DFT results

Calculations on an O atom (neighbours Zn at 1.82 Å (which has 3 O), In at 2.10 Å (5 O), In at 2.23 Å (5 O); 3.91 Å from the defect) at an O vacancy (charge 0; the missing O was bonded to 3 In and 1 Ga; nearest metals In at 2.0 Å, Ga at 2.0 Å, In at 2.2 Å, In at 2.5 Å and Zn at 3.5 Å) in a-InGaZnO4 (low density, 4.75 g/cc) with LAK ΔSCF on r²SCAN geometries (remark: not checked against measurements; a learned potential made the glass) yield a core-level O 1s binding-energy shift (relative to its element's mean in the defect-free film) of -1.04 eV.